Simulation summary

Calculations on thallium bismuth telluride (space group R3m) with HISS yield a volume of 36 Å³/atom. With PET-OMAD-S (machine-learned potential), we obtain for CsTlBr2 (space group R-3m) a volume of 40 Å³/atom.